Simulation summary

Ti7Ni in I4/mmm was studied in DFT (PBEsol), where its formation energy equals -0.02 eV/atom. Ge6Se5Te in C2/m was studied in PET-OMat-S (machine-learned potential), where its formation energy equals -0.18 eV/atom.